Simulation summary

crystal	case	method	remark	trapping energy of the defect at the domain wall, positive if attractive [eV]
Mg in place of Hf at the 180° domain wall on (100) in polar orthorhombic (Pca21) Hf0.5Zr0.5O2	with the tetragonal pattern reversed and the polar layers in register, cations ordered in planes that alternate along c, charge -2, defect at (0, 0, 0) of the non-polar parent's cell, one defect per 51 Å² of wall	LDA on r2SCAN+rVV10 geometries	not checked against measurements; the wall slides freely from some places; uncorrected for its images' field, which can attract the wall	0.293